According to DFT-r2SCAN, O-site N in cubic Y<sub>2</sub>O<sub>3</sub> (Ia-3) (overall spin moment 1 μB when the defect charge is 0, 0 μB when it is -1) (remark: such values missed their lab check) has a 0 K emission peak width (FWHM) for capture of a CBM electron by the 0 charge state of 0.52 eV.
According to r2SCAN+rVV10, antipolar orthorhombic (Pbca) ZrO2 with La on 6.25% of the cation sites and Ta on 6.25% of the cation sites (clamped to the polar phase's (001) plane at 0% biaxial strain, in its own lowest orientation, one quasi-random Zr28La2Ta2O64 cell) has an effective coordination of O atoms of 3.3 and an average length of bonds to O of 2.147 Å.
According to r2SCAN with semicore states, an O atom (bonded to 4 In at 2.09 to 2.34 Å) in a-In-Zn-O (cation ratio In:Zn = 5:1) (undefected host, quenched structure no. 3) (remark: such values missed their lab check; a learned potential made the glass) has a NQCC C_Q for ¹⁷O of 2.57 MHz.
According to DFT-r2SCAN, an O atom (bonded to 3 Ga; 3.63 Å from the defect) at an O vacancy holding two H (charge +2; as one H on metal and a hydroxyl; the missing O was bonded to 3 Ga; nearest metals Ga at 1.9 Å, Ga at 2.3 Å, Ga at 2.5 Å, Ga at 2.7 Å and Ga at 2.9 Å) in Ga<sub>2</sub>O<sub>3</sub> with an amorphous structure (remark: not checked against measurements; a learned potential made the glass; without the cell's charged background, about 0.2 eV higher per unit of positive charge; with the core hole its sign may differ) has an O 1s BE shift (initial state only) vs. mean O BE of the defect-free film of 0.40 eV and an initial-state ΔBE(O 1s) vs. the same atom without the defect of -0.03 eV.